## gas-phase ligand-exchange reaction SiH$_2$ClCH$_3$ + Al(CH$_3$)$_3$ → SiH$_2$(CH$_3$)$_2$ + Al(CH$_3$)$_2$Cl
r2SCAN-D4//ωB97X-D3(BJ) results
remark: not checked against measurements
reaction enthalpy at 298 K: -75.3 kJ/mol

## formation of Nb(CH$_3$)$_3$Cl and CH$_3$Cl from Nb(CH$_3$)$_3$Cl$_2$ and CH$_3$ via gas-phase abstraction
CCSD(T)//ωB97X-D3(BJ) results
remark: the same calculation in ωB97M-V missed its lab check on transition metals' reaction enthalpies
reaction enthalpy at 298 K: 34.0 kJ/mol